non-crystalline InGaZnO4, In atom (with a share of the trapped electrons; neighbours O at 2.08, 2.11, 2.12 and 2.63 Å; nearest metal In at 2.68 Å; 3.21 Å from the defect) at interstitial H (charge -1; as a hydroxyl; nearest metals Ga at 2.5 Å, Zn at 2.7 Å, In at 3.0 Å, In at 3.2 Å and Zn at 3.6 Å)
functional: LAK on r2SCAN geometries
remark: such values missed their lab check, which had only other elements; a learned potential made the glass; metals trap two of the electrons, and in HSE06 such forms are almost never as stable as charge +1; includes a lasting rearrangement of the glass; the sign means little, as η is near 1
quadrupole coupling C_Q of ¹¹⁵In: 219 MHz
field-gradient asymmetry η: 0.99

an adatom of F on free-standing monolayer 1T-ZrSe2
functional: rev-vdW-DF2
remark: a shallow level, mostly set by the cell's size; depends on the cell's size; such values missed their lab check
transition level above valence band (0/-1): 0.15 eV
transition level below conduction band (0/-1): 0.31 eV
transition level relative to the vacuum level (0/-1): -5.61 eV

polar orthorhombic (Pca21) ZrO2 with Sr on 3.12% of the cation sites and compensating vacancies on 1.56% of the O sites, (001)-oriented film, ε = 0% (biaxial), one Zr31SrO63 special quasirandom structure, monodomain, x1 along the long cell axis, x3 along P referenced to fluorite
functional: r²SCAN
remark: not checked against measurements
piezoelectric constant e33: -1.40 C/m²
piezoelectric constant e31: -1.74 C/m²
piezoelectric constant e32: -1.94 C/m²
piezoelectric constant e15: -0.30 C/m²
piezoelectric constant e24: 0.65 C/m²

hydroxylated wurtzite ZnO(0001), with 5.6 bridging OH per nm², surface Zn atom (bonded to 3 O, and to S of the adsorbate; 1.3 Å below the adsorbate-free surface's top heavy atom; one of 2 alike) beside the adsorbed product of the step OH* + EtSH → SEt* + H2O, coverage 0.92 per nm²
functional: r2SCAN ΔSCF on r2SCAN+rVV10 geometries
remark: its lab check passed, but had no case like this; the slab has an unscreened polarization field; the slab's own field lowers the top's lines by roughly 0.2 eV against the substrate's; the product may have lower forms
core-level Zn 2p3/2 binding-energy shift (relative to the substrate's own line): 0.35 eV
initial-state part of the Zn 2p3/2 shift (relative to the substrate's own line): 0.50 eV

Si(100)-(2×1), with one Cl on each dimer atom, etch step (*Si)2(*SiCl)GeCl + HCl(g) → (*Si)2GeCl2 + *SiHCl (HCl breaking the Ge-Si dimer bond; Ge in place of the reacting Si atom), 1.18 nm² cell
functional: r2SCAN+rVV10
Ge-Cl distance at the transition state (a bond that the reaction forms): 2.61 Å
Si-H distance at the transition state (a bond that the reaction forms): 1.84 Å
Cl-H distance at the transition state (a bond that the reaction breaks): 1.52 Å
Ge-Si distance at the transition state (a bond that the reaction breaks): 2.94 Å
lower bound on the transition state's imaginary frequency: 853 cm-1

Si dangling bond (backed by three O) near the interface of SiO2 on Si(001) under 1.5% biaxial tension, d_int = 3.6 Å (in a-SiO2, from interface #2)
functional: HSE
remark: one site in one model
net spin moment (charge state +1): 0.00 μB
length of the Si atom's shortest bond, to O (charge state +1): 1.552 Å
intrinsic atomic orbital (IAO) charge of the Si atom (charge state +1): 1.93 e

gas-phase ion-pair formation e⁻ + Fe(C4H6) → Fe⁻ + 1,3-C4H6⁺ + e⁻, ligand: butadiene
functional: B2GP-PLYP-D3(BJ)//ωB97X-D3(BJ)
remark: not checked against measurements
thermochemical threshold energy at 0 K: 9.37 eV

the reaction CH2NHC* → CHNHC* + H* on Ru(10-11)
functional: harmonic transition-state theory on RPBE//rev-vdW-DF2
log10 of the forward rate constant in s⁻¹ (200 °C): 9.2
log10 of the forward rate constant in s⁻¹ (300 °C): 9.9
log10 of the forward rate constant in s⁻¹ (400 °C): 10.4
log10 of the backward rate constant in s⁻¹ (300 °C, per site at unit coverages): 7.2

baddeleyite-type HfO2, aluminum substitutional on hafnium adjacent to a missing oxygen atom (Al_Hf–V_O), ground-state configuration in each charge state
functional: DD-r2SCAN
remark: the supercell may bias an open shell's anisotropy; not checked against measurements
slope of the formation energy with tensile biaxial strain in the (001) plane (charge 0): 118 meV/%
slope of the formation energy with tensile strain under uniaxial stress along [100] (charge 0): 8 meV/%

gaseous [CrO2Cl2]2
functional: PBE0-D3(BJ)
dipole moment: 0.00 D
HOMO energy: -9.76 eV
theoretical HOMO-LUMO gap: 4.81 eV
zero-point energy: 55.6 kJ/mol
standard entropy at 298 K: 506 J/(mol K)
harmonic wavenumber of the strongest infrared band: 1134 cm-1

Pt(111)/w-Al0.67Sc0.33N(0001)/Pt(111) capacitor in short circuit, 8 cation planes thick, ordered alloy with zigzag chains of the rarer cation, at -2% biaxial strain, fcc Pt strained to fit the film, abrupt single-domain model
functional: PBEsol on r2SCAN+rVV10 geometries
remark: not checked against measurements
out-of-plane electric field in the film (negative if it opposes the polarization): 2.2 MV/cm

NH/Co(0001) adsorption system
functional: RPBE//rev-vdW-DF2
remark: the same calculation in rev-vdW-DF2 missed its lab check
formation energy (against NH3(g) and H2(g)): 0.23 eV

[GaCl3(OH)]⁻ anion in water, tetrahedral geometry, singlet state
functional: ωB97M-V/SMD//B3LYP-D4 with no outer waters
lowest Wiberg bond order from Ga to Cl: 0.77
highest Wiberg bond order from Ga to Cl: 0.79
Wiberg bond order from Ga to hydroxide: 0.67

Al(CH3)3F adsorbed on RhAl(110) exposing both Al and Rh atoms
functional: rev-vdW-DF2
remark: some starts fell apart, so it may be short-lived
shortest bond from adsorbate H to surface Rh: 1.95 Å
shortest bond from adsorbate F to surface Al: 1.83 Å
longest Al-C bond length within the adsorbate: 2.00 Å
C-H bond length within the adsorbate: 1.15 Å
Al-F bond length within the adsorbate: 1.87 Å

AlN [P6_3mc], wurtzite, [0001] tension at a fixed hydrostatic pressure of 8 GPa, other stress components relaxed, stress and strain relative to the hydrostatic state
functional: r²SCAN
strain enthalpy (at 15% tensile strain): 251.2 meV/atom
strain enthalpy (at 17.5% tensile strain): 329.5 meV/atom
strain enthalpy (at 20% tensile strain): 408.7 meV/atom
strain enthalpy (at 22.5% tensile strain): 482.9 meV/atom

In dangling bond (backed by two As and one O) with added H near the interface of HfO2 on In-terminated InAs(001), interface 1 (cation-terminated upper (001) face of InAs under HfO2), 0.2 Å into InAs
functional: r²SCAN
remark: one site in one model; shallow levels aren't counted; a lower structure may be missing
stable charge across the gap of InAs: 0.00 e

gas-phase reaction GeMe3(NHMe) → GeHMe3 + HN=CH2
functional: ωB97M(2)//PBE0-D3(BJ)
remark: not checked against measurements
reaction enthalpy at 298 K: 117.7 kJ/mol

gaseous RhCl, name: rhodium monochloride
functional: r2SCAN-D4//ωB97X-D3(BJ)
remark: not checked against measurements
vertical ionization energy: 8.88 eV
adiabatic ionization energy: 8.78 eV
vertical electron affinity: 1.57 eV
adiabatic electron affinity: 1.64 eV
anion vertical detachment energy: 1.66 eV

wurtzite Al0.67Sc0.33N(0001) film sandwiched between Ti-terminated TiN(111) electrodes under short-circuit conditions, 8 cation planes thick, ordered alloy with zigzag chains of the rarer cation, at -2% biaxial strain, rock-salt TiN strained to fit the film, abrupt single-domain model, planes counted from the interface that the polarization points away from
functional: r2SCAN+rVV10
remark: not checked against measurements; the electrode is strained by up to 7.5%
out-of-plane polar cation-anion offset in cation plane 1: 0.68 Å
out-of-plane polar cation-anion offset in cation plane 2: 0.58 Å
out-of-plane polar cation-anion offset in cation plane 3: 0.59 Å
out-of-plane polar cation-anion offset in cation plane 4: 0.60 Å
out-of-plane polar cation-anion offset in cation plane 5: 0.60 Å
out-of-plane polar cation-anion offset in cation plane 6: 0.59 Å

the first transition state in the aqueous oxidation of the Si-Si bond of SiH2(OH)-SiH2F (a cluster model of silicon) by H2O2, 3 further explicit waters, etchant at 1 mol/L, multistep oxidation; at this point: Si-O forms and H transfer
functional: B3LYP-D4/C-PCM
Si-Si distance (bond to the leaving group): 2.355 Å
magnitude of the imaginary frequency: 474 cm-1

beta-N4Si3, magnesium substitutional on silicon (Mg_Si), q = -2, n_def = 1 × 10²⁰ cm⁻³, no scattering by free carriers
functional: r2SCAN + T-matrix and Boltzmann transport
remark: this method missed its lab check on dopants that give free carriers; the defect's scattering is probably a little low; this method makes the pure crystal's conductivity far too high
mean phonon-defect scattering rate (2 THz): 0.66 ns⁻¹
mean phonon-defect scattering rate (3 THz): 8.8 ns⁻¹
mean phonon-defect scattering rate (4 THz): 14 ns⁻¹
mean phonon-defect scattering rate (6 THz): 140 ns⁻¹
mean phonon-defect scattering rate (8 THz): 170 ns⁻¹
mean phonon-defect scattering rate (12 THz): 120 ns⁻¹

pseudomorphic Ag on Al(111), 1 monolayer
functional: r2SCAN+rVV10
work function: 4.69 eV
shortest distance from the first layer to substrate Al: 2.78 Å
magnitude of the top layer's Hirshfeld spin moment per atom: 0.00 μB
top layer's d-band centre relative to the Fermi level: -4.78 eV

Si–N bond-breaking step in wet etching of silicon nitride by aqueous OH⁻ (SiH-NH at one corner of a Si4(NH)6 cage cluster, H at the others), plus 3 explicit H2O, etchant conc. 1 M, proceeding associatively
functional: PBE0-D3(BJ)/SMD//B3LYP-D4
remark: this method missed its lab check; the change with temperature is unreliable; ωB97M-V's Si-N barriers are far below those from measured etch rates
log10 of the Eyring rate per bond in s⁻¹ (80 °C, 1 mol/L of etchant): 4.2

In-doped SrTiO3 perovskite with 1 In on Ti sites and 1 interstitial hydrogen per 4 f.u., zero-stress geometry in P1, lowest-energy atomic arrangement found, axes chosen so that apc ≤ bpc ≤ cpc
functional: r2SCAN+rVV10
remark: this method missed its lab check; the cell is polar, so this may be a frozen ferroelectric's response; omits the quantum motion that keeps real SrTiO3 non-polar
soft-mode frequency along a: 168 cm-1
soft-mode frequency along b: 62 cm-1
soft-mode frequency along c: 192 cm-1
soft-mode share of the ionic permittivity along a: 0.12
soft-mode share of the ionic permittivity along b: 0.75
soft-mode share of the ionic permittivity along c: 0.13